Simulation summary

r2SCAN and r2SCAN+rVV10 run on As2Se3 in P-1 finished: ε_s = 9.1 [measured: As2Se3 (amorphous): static permittivity 8.87 (298 K, at wavelength 10^8 um (about 3 MHz))]